Q: What does r2SCAN give for the titanium tin nitride Ti4Sn2N (Pbam)?
A: The average interband contribution to Im(ε) in the 800–2500 nm range is 26.

Task: estimate the r2SCAN result for Mg2LaGeN (Cmcm).
Answer: average interband contribution to Im(ε) in the 800–2500 nm range 3.4

Q: What does r2SCAN give for Hf4GeN2 (Cmcm)?
A: The average interband contribution to Im(ε) in the 800–2500 nm range is 36.

Task: estimate the r2SCAN result for SrCu4P2 (P42/mnm).
Answer: average interband contribution to Im(ε) in the 800–2500 nm range 14